Computed values

Within LAK, the (1 1 0) facet of lithium aluminate (LiAlO2) [I41/amd, #141] (8.2 Å slab) (remark: doubtful: it includes the strain energy of another functional's geometry) is found to have a specific surface energy of 2.2 J/m^2.

The (11-20) facet of AlInAsSb [P3m1, #156] (6.5 Å slab) was studied in CHGNet 0.3.0 (machine-learned potential), where its specific surface energy equals 0.2 J/m^2.